Simulation summary

Task: estimate the r2SCAN result for IrAl (CsCl prototype), Σ5 (310)[001] symmetric tilt GB, Mo on Al site (solute swapped for an Al atom 1.3 Å from the plane of the boundary, one per 0.85 nm² of boundary area) (remark: not checked against measurements).
Answer: E_seg relative to a substitutional site in bulk IrAl (negative if bound) -0.84 eV